## LaCuOS (P4/nmm)
r2SCAN meta-GGA results
rms vibrational amplitude of lanthanum in the c direction at 298 K: 0.078 Å
r.m.s. amplitude of thermal vibration of La transverse to the c-axis at T = 298 K: 0.071 Å
rms vibrational amplitude of copper in the c direction at 298 K: 0.131 Å
r.m.s. amplitude of thermal vibration of Cu transverse to the c-axis at T = 298 K: 0.148 Å
rms vibrational amplitude of oxygen in the c direction at 298 K: 0.094 Å
r.m.s. amplitude of thermal vibration of O transverse to the c-axis at T = 298 K: 0.076 Å

## Mg2VN3 (Cmc21)
r2SCAN meta-GGA results
static dielectric constant κ: 12